Within PBEsol on HSE06 geometries, Ru on Al's site in wurtzite AlN (space group P63mc) (charge +2, spin 1/2, about Cs symmetry) is found to have a net spin on all the Al atoms of 0.08 electrons, a net spin on all the N atoms of 0.34 electrons and a net spin on all the Ru atoms of 0.58 electrons.